Simulation summary

| formula | symmetry | system | method | nearest-neighbour P–Ga distance, charge state +1 [Å] | nearest-neighbour P–As distance, charge state 0 [Å] | nearest-neighbour P–Ga distance, charge state -1 [Å] |
|---|---|---|---|---|---|---|
| cubic ordered Ga0.875Al0.125As | F-43m | P_i, chemically ordered alloy | DD-RSH-CAM | 2.23 | 2.29 | 2.25 |